DFT results

- PbFBr, 2D sheet: r2SCAN meta-GGA CBM effective mass 0.44 m_0